First-principles data

We ran HSE06 on Mg_Si-P_C in 4H-SiC (space group No. 186) (4H polytype, charge +1, spin 1, on the quasi-cubic site of C and the quasi-cubic site of Si, about Cs symmetry, nucleus: Si with 4 C at 1.85 to 1.88 Å, 1.85 Å from the atom with the most spin, mean of 2 alike, the lower in isotropic coupling's size of 2 such) (remark: the isotropic part lacks core polarization) and found that its ²⁹Si A-tensor principal component of least magnitude is 14.4 MHz, its ²⁹Si A-tensor principal component of second-largest magnitude is 14.7 MHz and its largest-magnitude principal component of A(²⁹Si) is 15.0 MHz. We ran HSE06 on B_Si-Se_Si in Si-I (charge 0, spin 1/2, about Cs symmetry, nucleus: Si with 4 Si at 2.36 Å, 8.07 Å from the atom with the most spin, mean of 2 alike) (remark: probably depends on the cell's size; the isotropic part lacks core polarization) and found that its ²⁹Si A-tensor principal component of least magnitude is -13.1 MHz, its ²⁹Si A-tensor principal component of second-largest magnitude is -13.1 MHz and its largest-magnitude principal component of A(²⁹Si) is -14.2 MHz.